Computed values

With PBEsol, we obtain for Co$_{2}$FeIn$_{2}$NiZr$_{4}$ in #38 an average bond length from Fe to its 9 closest atoms of 2.672 Å.